Simulation summary

DFT-r2SCAN run on Ti4Ge3Si5 in C2, Sb substituting for Si (next to 3 Ge, 2 Si and 5 Ti), 6.67% Sb finished: mean density of states in a window of roughly ±0.4 eV centred on EF = 0.326 states/eV per atom
rev-vdW-DF2 run on ordered Hf0.8Zr0.2N in I4/m, chlorine-for-nitrogen substitution (Cl_N) (next to 5 Hf and 1 Zr), doped with 6.67% chlorine finished: mean density of states in a window of roughly ±0.4 eV centred on EF = 0.327 states/eV per atom